Calculated properties

| crystal | space group | system | theory | remark | E_form [eV per atom] | expt. |
|---|---|---|---|---|---|---|
| Ti6Si2BC | #12 | - | vdW-DF-cx | doubtful: it includes the strain energy of another functional's geometry | -0.76 | - |
| rutile GeO2 | #136 | - | r2SCAN | doubtful: two programs disagree under PBEsol | -1.82 | formation enthalpy = -138.7 kcal/mol (tetragonal, 298 K) |
| Cs2SnCl2At2 | I4/mmm | - | HSE06 | - | -1.53 | - |
| TlInBr6 | #148 | - | SevenNet-0 (machine-learned potential) | - | -0.72 | - |
| VTaSe5 | #2 | - | PBEsol | - | -0.51 | - |
| ordered MoSe1.25Te0.75 | #156 | - | MACE-MPA-0 (machine-learned potential) | doubtful: it includes the strain energy of another functional's geometry | -0.50 | - |
| ordered CuS0.8Te0.2 | #82 | - | LDA | - | -0.15 | - |
| Bi2CaSr2 | #36 | - | r2SCAN | doubtful: it relaxed to a cell whose proportions differ from the given one's by over 8% | -1.09 | - |
| MgHg4S5 | P63mc | - | r2SCAN+D4 | doubtful: it includes the strain energy of another functional's geometry | -0.52 | - |
| InGaCa | #194 | - | SevenNet-l3i5 (machine-learned potential) | - | -0.42 | - |
| Sc7Pd2Te2 | Imm2 | - | PET-OMat-S (machine-learned potential) | - | -0.78 | - |
| Ba2SO | #9 | - | r2SCAN | - | -2.49 | - |
| Ag2Au | #71 | - | optB88-vdW | - | -0.05 | - |
| Y3Ni4Pb4 | Immm | - | r2SCAN | - | -0.35 | - |
| In2PdBr4Cl2 | #139 | - | SevenNet-0 (machine-learned potential) | - | -0.65 | - |
| Ag7Ru | #139 | - | MACE-MPA-0 (machine-learned potential) | - | 0.24 | - |
| TiHf2Se4Te2 | #12 | - | r2SCAN+rVV10 | doubtful: it includes the strain energy of another functional's geometry | -1.26 | - |
| Al3Lu9O2 | #164 | - | BEEF-vdW | doubtful: it includes the strain energy of another functional's geometry | -0.93 | - |
| SnLiNO | #59 | - | r2SCAN | - | -1.11 | - |
| Mn2Sn | P-62m | - | MACE-MPA-0 (machine-learned potential) | - | 0.18 | - |
| MoScN2 | #166 | - | WC | doubtful: it includes the strain energy of another functional's geometry | -1.30 | - |
| PdRuF6 | P3 | - | optPBE-vdW | doubtful: it includes the strain energy of another functional's geometry | -1.60 | - |
| Sn2Ag3Ni6Pd | #164 | - | r2SCAN | - | 0.07 | - |
| Al6Cu2AgCo | #156 | - | r2SCAN | - | -0.24 | - |
| MoNb2S6 | - | nanosheet | r2SCAN | - | -1.11 | - |
| TcMgF6 | #148 | - | r2SCAN | - | -2.76 | - |
| Pb7Se3Te4 | #166 | R-3m order with 14% unlike pairs | MS2 | doubtful: it includes the strain energy of another functional's geometry | -0.43 | - |
| InAlTe2 | R-3m | - | RPA@r2SCAN | - | -0.41 | - |
| CaAg2SiSSe3 | #8 | - | MACE-MPA-0 (machine-learned potential) | - | -0.71 | - |
| Li3PdGa3Sn2 | P-62m | - | r2SCAN | - | -0.39 | - |
| Ge2SnSSe2 | #5 | C2 order with 56% unlike pairs | PET-OMAD-S (machine-learned potential) | - | -0.31 | - |
| SnCdTlKS4 | #23 | - | PET-OMat-S (machine-learned potential) | - | -0.66 | - |